DFT results

We ran r²SCAN on Zr4SnC3 (#194) and found that its E_f is -0.96 eV per atom.